First-principles data

Q: What does r²SCAN+rVV10+SOC give for a monoclinic Pt$_2$BaSb$_2$(110) slab (C2/m) (9.5 Å film)?
A: The workfunction is 3.85 eV.

Task: estimate the r²SCAN result for a trigonal Cu$_2$AgRu(11$\bar{2}$0) slab (P3m1) (8.0 Å film) (remark: doubtful).
Answer: highest spin moment of any atom 1.101 μB